Tl2Mn2(SO4)3 (P213): theory against experiment

Density: calculated: r2SCAN+U 5 g/cm³; r2SCAN+U+rVV10 5.13 g/cm³ | measured: 5.015 g/cm³ (langbeinite, X-ray density); 5.006 g/cm³ (langbeinite, X-ray density)